Simulation summary

formula; space group; case; method; result
zinc indium gallium oxide (ZnInGaO4); R3m, No. 160; Ca replacing In, modeled as ordered, charge state q = -1; r2SCAN; "d(Ca–O) for the 3 closest O atoms 2.32 angstrom; longitudinal force constant ΦL(Ca–O) for the 3 O atoms nearest to Ca 3.1 eV/Å²; Ca–O distance (4th to 6th nearest O atoms) 2.33 angstrom; bond-stretching force constant k between Ca and its 4th through 6th closest O atoms 2.8 eV/Å²"
bixbyite In2O3; -; Ca replacing In, In site with C2 symmetry, charge state -1; r2SCAN; "d(Ca–O) for the 2 closest O atoms 2.25 angstrom; longitudinal force constant ΦL(Ca–O) for the 2 O atoms nearest to Ca 4.6 eV/Å²; Ca–O distance (3rd to 4th nearest O atoms) 2.33 angstrom; Ca–O bond-stretching force constant k (3rd–4th closest O atoms) 2.9 eV/Å²; Ca–O distance (5th to 6th nearest O atoms) 2.36 angstrom; bond-stretching force constant k between Ca and its 5th through 6th closest O atoms 2.4 eV/Å²"